DFT results

CeIrGa in P-62m, no. 189 | DFT-r2SCAN | V/N: 19.5 Å3/atom
Cs2CuBi in Cmcm, no. 63 | HSEsol | calculated Eg: 1.43 eV
CrMoO4 in P1, no. 1 | r2SCAN+U | maximum atomic magnetic moment μ_max: 2.35 μB | μ0M: 0.73 T | absolute spin polarisation at the Fermi level: 100 % | min(E_non-FM) − EFM: 17.3 meV per magnetic atom
KPd3 in Pm-3m, no. 221 | DFT-r2SCAN | maximum atomic magnetic moment μ_max: 0.29 μB | μ0M: 0.13 T | absolute spin polarisation at the Fermi level: 32 % | min(E_non-FM) − EFM: 5.4 meV per magnetic atom
Ti2VSi6 in Cmcm, no. 63 | DFT-r2SCAN | calculated Eg: 0.00 eV
Ta2WB2P2 in P63/mmc | DFT-r2SCAN | shear elastic modulus: 173.1 GPa | E-modulus: 425 GPa
full-Heusler Co2TaSn | DFT-r2SCAN | total magnetic moment per atom: 0.75 μB/atom
DyGaO3 in Pnma, no. 62 | DFT-HSE06 (remark: 4f levels left out) | calculated Eg: 5.79 eV